Simulation summary

When As3In6PSb2 (P3m1, no. 156) is calculated with revPBE (remark: doubtful: it includes the strain energy of another functional's geometry), the formation energy is 0.0 eV/atom.
When Sn5Te4 (I4/mmm) is calculated with DFT (PBEsol), the formation energy is -0.1 eV/atom.
We ran rev-vdW-DF2 on NbSe4W (P-6m2, no. 187) and found that its formation energy is -0.7 eV/atom.
We ran PET-OMAD-S (machine-learned potential) on CGeSi8 (Imm2, no. 44) and found that its formation energy is 0.1 eV/atom.
When LaScO3 (C2/m) is calculated with DFT (PBEsol), the formation energy is -3.5 eV/atom.
When KSrNb2O6 (P4/mmm) is calculated with r2SCAN meta-GGA, the formation energy is -3.0 eV/atom.
We ran DFT (PBEsol) on Ba2O6SnTi (P4/mmm, no. 123) and found that its formation energy is -2.7 eV/atom.
We ran DFT-LDA on InLi2SbZn2 (R3m, no. 160) and found that its formation energy is -0.2 eV/atom.
When Ga3AlPAs3 (Cm) is calculated with PET-OMAD-S (machine-learned potential), the formation energy is -0.4 eV/atom.
When GeO2 (C2/c, no. 15) is calculated with SevenNet-0 (machine-learned potential), the formation energy is -1.6 eV/atom. Measurements on GeO2 (phase not stated) find a formation enthalpy of -580 kJ/mol (298 K).
We ran rSCAN on Bi2SbSe3 (P-3m1) (remark: doubtful: it includes the strain energy of another functional's geometry) and found that its formation energy is -0.1 eV/atom.
When Al2GaInMg2O8 (Pm, no. 6) is calculated with MACE-MPA-0 (machine-learned potential), the formation energy is -2.6 eV/atom.